First-principles data

Within MS-PBEl, Nb₃W₅ [Im-3m] (-3.6% biaxial strain in the (001) plane) is found to have a DOS within ~0.2 eV of EF of 0.446 states/eV per atom. Within r²SCAN+D3(BJ), Se₇TeVW₃ [P3m1] is found to have a DOS within ~0.4 eV of EF of 0.088 states/eV per atom, a spin polarisation of the electronic states near the Fermi level of -33.40 %, a Hill shear modulus of 34.32 GPa, a Young's modulus E in the Hill approximation of 83.63 GPa, a C11 of 178.2 GPa and a C12 of 43.20 GPa. C₁₀H₆Br₂AgI₄N₂ [P-1] (at 3 GPa) was studied in rVV10 (remark: doubtful: it relaxed to a cell whose proportions differ from the given one's by over 8%), where its DOS within ~0.4 eV of EF equals 0.147 states/eV per atom. Within HSE06+D3(BJ), Hf₂PtS₆ [C2/m] (at 6 GPa) is found to have a theoretical electronic band gap of 1.14 eV. TaZn₇ [Fm-3m] (+3% uniaxial strain along [111], other dimensions held) was studied in DFT (r2SCAN), where its mean distance to the closest neighbouring atom equals 2.756 angstrom, its shortest Ta–neighbor distance in the first coordination shell equals 2.756 angstrom and its distance from Ta to its farthest first-shell neighbor equals 2.812 angstrom. NbSSe [R3m] was studied in rVV10, where its DOS within ~0.2 eV of EF equals 1.014 states/eV per atom, its Hill shear modulus equals 22.59 GPa, its Young's modulus E in the Hill approximation equals 58.54 GPa, its C11 equals 149.8 GPa, its C12 equals 52.40 GPa and its C13 equals 12.44 GPa. Within PET-OMat-S (machine-learned potential), Hf3GaC [Cmcm] (remark: without LO-TO splitting) is found to have a highest phonon wavenumber at q = 0 (without LO–TO splitting) of 573 cm⁻¹. iodotrifluoromethane [Cmc2₁] (-0.75% biaxial strain in the (010) plane) was studied in HSE06+D3, where its theoretical Eg^dir equals 4.686 eV, its strain energy per atom equals 0.409 meV atom⁻¹ and its mean in-plane normal stress in the tension-positive convention equals -0.076 GPa. Mg₆PtRh₂ [P-3m1] (+1% biaxial strain in the (0001) plane) was studied in DFT (PBEsol), where its reflectance (589 nm) equals 54.01 %, its optical constant n at 589 nm equals 2.438, its optical constant k at λ = 589 nm equals 3.063, its optical constant n at 193 nm equals 0.940 and its optical constant k at λ = 193 nm equals 1.529. D0a Ni₃Ta (+2% uniaxial strain along [100]) was studied in revTPSS, where its DOS within ~0.2 eV of EF equals 0.618 states/eV per atom. AlPt₇ [Fm-3m] (+2% uniaxial strain along [111]) was studied in r²SCAN+SOC, where its strain energy per atom equals 4.521 meV atom⁻¹ and its longitudinal stress in uniaxial tension (+) or compression (−) equals 4.694 GPa. Al₈Cu₃NiRu₄ [Amm2] (+0.5% biaxial strain in the (010) plane) was studied in DFT (PBEsol), where its theoretical electronic band gap equals 0.00 eV. Ca2AsI [P3m1] (+2.25% shear strain between [0001] and [1-100]) was studied in GW (G0W0 from PBE), where its theoretical electronic band gap equals 2.94 eV. Pb₂SrTe₃ [P-3m1] was studied in DFT (LDA), where its E_form equals -0.87 eV/atom. Al₇P₆Sb [Cm] was studied in PET-OMAD-S (machine-learned potential), where its V/N equals 21.5 Å³/atom. Ga₃GeRh₄ [R3] was studied in MACE-MPA-0 (machine-learned potential), where its Hill shear modulus equals 71.40 GPa, its Young's modulus E in the Hill approximation equals 186.3 GPa, its C11 equals 252.8 GPa, its C12 equals 106.3 GPa, its C13 equals 109.4 GPa and its C33 equals 275.3 GPa.